DFT results

compound  symmetry  system  method  remark  density of states N(E) averaged over approximately E_F ± 0.4 eV [states/eV per atom]
CrWO6  I4/mmm, tetragonal  at 7.5 GPa  r²SCAN  doubtful  0.309